Formula	Method	Hole effective mass along the a axis [m_0]	Effective mass of holes in the b direction [m_0]	c-axis hole effective mass [m_0]
wurtzite-stannite CCdTS	DFT-r2SCAN	0.95	1.4	1.8